{"compound": "CuTaO3", "space_group": "C2/m", "system": "(110) surface, ending in O over O and Cu", "method": "r²SCAN", "surface energy [J/m2]": 0.75}
{"compound": "monoclinic RuPSe", "space_group": "No. 14", "system": "(001) facet, outermost layer P, subsurface Se", "method": "r²SCAN", "surface energy [J/m2]": 0.87}
{"compound": "orthorhombic Fe2TiO5", "space_group": "No. 63", "system": "(110) facet, outermost layer 2 O, subsurface O", "method": "r²SCAN+U", "surface energy [J/m2]": 0.96}
{"compound": "tetragonal RhGa3", "space_group": "No. 136", "system": "(100) facet, outermost layer a half layer of Ga, subsurface 2 Ga and Rh", "method": "r²SCAN", "surface energy [J/m2]": 1.14}
{"compound": "monoclinic PdSeO3", "space_group": "No. 11", "system": "(001) facet, outermost layer Se, subsurface 2 O", "method": "r²SCAN+rVV10", "surface energy [J/m2]": 0.22}
{"compound": "cubic Ba2AlSbO6", "space_group": "No. 225", "system": "(100) facet, outermost layer a half layer of Ba2O2, subsurface AlSbO4", "method": "r²SCAN", "surface energy [J/m2]": 1.29}
{"compound": "orthorhombic PdP2O6", "space_group": "No. 53", "system": "(001) facet, outermost layer a half layer of O, subsurface 2 O and PdP2", "method": "r²SCAN", "surface energy [J/m2]": 1.09}
{"compound": "EuIn2P2", "space_group": "P63/mmc", "system": "(10-10) surface, ending in In (out of InP) over P (out of InP) and Eu", "method": "r²SCAN+rVV10", "surface energy [J/m2]": 0.84}
{"compound": "B2CS", "space_group": "I-42d", "system": "(102) surface, ending in B over B2C2S2", "method": "r²SCAN", "surface energy [J/m2]": 1.80}
{"compound": "monoclinic Na2Pr4O2Cl9", "space_group": "No. 11", "system": "(10-1) facet, outermost layer 2 Cl, subsurface Cl", "method": "r²SCAN", "surface energy [J/m2]": 0.23}
{"compound": "tetragonal Zn2OSe", "space_group": "No. 122", "system": "(102) facet, outermost layer Zn, subsurface Zn2O2Se2", "method": "r²SCAN", "surface energy [J/m2]": 0.55}
{"compound": "tetragonal La5Si4", "space_group": "No. 92", "system": "(100) facet, outermost layer Si, subsurface La, La and 2 La", "method": "r²SCAN", "surface energy [J/m2]": 1.03}
{"compound": "orthorhombic Hf3Pd4P3", "space_group": "No. 62", "system": "(001) facet, outermost layer Pd, subsurface Pd2P", "method": "r²SCAN", "surface energy [J/m2]": 1.69}
{"compound": "monoclinic Ti3CO3", "space_group": "No. 11", "system": "(10-1) facet, outermost layer O, subsurface O and 3 Ti", "method": "r²SCAN", "surface energy [J/m2]": 1.55}
{"compound": "orthorhombic BaGe", "space_group": "No. 63", "system": "(110) facet, outermost layer Ba, subsurface Ge", "method": "r²SCAN", "surface energy [J/m2]": 0.83}
{"compound": "monoclinic Na(CH4ON2)Cl·H2O", "space_group": "No. 5", "system": "(100) facet, outermost layer H, subsurface H and N", "method": "r²SCAN+rVV10", "surface energy [J/m2]": 0.26}